Simulation summary

Compound & Space group & Functional & Result \\
\hline
BaMgBiH & P4/nmm, No. 129 & SOGGA & reciprocal of the direction-averaged inverse hole effective mass 0.220 m_e \\
Pb2CdSnSe4 & P2/m & SOGGA & mean atomic volume 25.9 Å3/atom \\
HfRuSi & P-6m2, No. 187 & optB88-vdW & mean atomic volume 16.2 Å3/atom \\
PdPtSi & P4/nmm & r2SCAN & ρ 12.12 g/cm^3; mean NN distance 2.343 Å; a-axis lattice constant 3.814 Å; cell parameter along the c axis 6.206 Å; average distance d_avg from Pt to the 8 nearest atoms 2.579 Å \\